First-principles data

At the GGA-PBEsol level, Ag1 Ge1 Li1 Te4 Zn1 (I-4) shows an E_form of -0.27 eV atom⁻¹. At the HSE06+D3 level, C2H6N10S2 (P-1) (under biaxial strain of -1% in the (001) plane) shows a distance from C to its farthest first-shell neighbor of 1.444 Å and an εzz (z normal to the (001) plane) of 0.409 %. At the PET-OMat-S (machine-learned potential) level, NiCu6In (P-6m2) shows a bulk modulus B0 of 136 GPa. According to PBE0, C3H8ClNO4 (P21/c) (pressurized to 4 GPa) has a calculated minimum direct band gap of 9.306 eV. According to LDA, Al3 Ni1 Y1 (Pnma) (+1.5% [010] uniaxial strain, lateral dimensions fixed) has an average DOS within approximately ±0.4 eV of the Fermi level of 0.455 states/eV per atom. According to PET-OMAD-S (machine-learned potential), HfMo3N4 (C2/m) has a mean atomic volume of 10.3 A^3/atom. At the r²SCAN level, ordered RbTe0.75Se0.25 (Pm) (under biaxial strain of -1.5% in the (001) plane) shows a directionally averaged hole effective mass (harmonic mean) of 0.660 m0, a strain energy of 1.616 meV/atom and an average in-plane stress (tensile positive) of -0.449 GPa. According to r²SCAN, Cs4Tl4Te4SeS (P-1) (-1.5% biaxial strain in the (001) plane) has a mean atomic volume of 42.6 A^3/atom. According to SevenNet-0 (machine-learned potential), HfAgF6 (R-3) has a lowest zone-center optical phonon frequency (negative if imaginary) of 55.30 cm-1. According to TASK, Pb3Nb2O8 (R-3m) (on the lattice of Ba3Nb2O8) has an electron band mass of 1.84 m0. According to HSE06+D3(BJ), Hf2NbTe6 (P-31c) (remark: doubtful: it includes the strain energy of another functional's geometry) has a total energy with respect to the P-31m configuration with 67% unlike-atom pairs of -0.178 meV/atom. According to GGA-PBEsol, In6 Mo1 O12 (R-3) has a C33 of 273.2 GPa, a C44 of 73.86 GPa, a polycrystalline Poisson's ratio ν (Hill average) of 0.329, a longitudinal sound speed in the polycrystalline material of 5.947 km s⁻¹, a shear sound speed (polycrystalline) of 3.000 km s⁻¹ and an elastic Debye temperature θD of 433.9 K. In experiments on Np1 Sn3 (Pm-3m), the ordered moment is 0.29 μB (AuCu3 type, for Np, from Mössbauer effect, not neutrons). According to OFR2, Np1 Sn3 (Pm-3m) has an average DOS within approximately ±0.4 eV of the Fermi level of 1.401 states/eV per atom and a largest local magnetic moment (spin contribution) of 3.876 μB. According to r²SCAN+D3(BJ), YS2 (yttrium disulfide) (C2/m) has an E_form of -2.13 eV atom⁻¹. At the r²SCAN level, Au7 Nb1 (Fm-3m) shows an E_form of 0.16 eV atom⁻¹. At the GGA-PBEsol level, Cl4 I2 Rb2 Te1 (I4/m) (in the Cs2TeCl4I2 lattice) shows a C33 of 10.15 GPa, a C44 of 4.74 GPa, a polycrystalline Poisson's ratio ν (Hill average) of 0.316, a longitudinal sound speed in the polycrystalline material of 1.835 km s⁻¹, a shear sound speed (polycrystalline) of 0.951 km s⁻¹ and an elastic Debye temperature θD of 96.20 K.